First-principles data

Calculations on ThNI (thorium nitride iodide) (space group P4/nmm) with r2SCAN+rVV10 shifted to the HSE06 gap yield a long-wavelength refractive index of 2.38, an electronic dielectric constant of 5.66, a n(589 nm) of 2.47, a Δn (long-wavelength limit) of 0.109, a birefringence Δn at 589 nm of 0.120 and an Abbe value of 20.
With r2SCAN, we obtain for Sc₂MgCoC (space group P4/mmm) an avg. Bader vol. (Sc) of 12.6 Å^3, an avg. Bader vol. (Mg) of 11.2 Å^3, an avg. Bader vol. (Co) of 23.1 Å^3 and an avg. Bader vol. (C) of 13.8 Å^3.